{"compound": "Ti6Pb2O", "space_group": "P-3m1", "system": "(0001) surface, ending in half a plane of O over Pb", "method": "DFT-r2SCAN", "work function Φ [eV]": 4.2}
{"compound": "GdAl2", "space_group": "Fd-3m", "system": "(100) surface, ending in 2 Al over Gd", "method": "DFT-r2SCAN", "work function Φ [eV]": 4.1}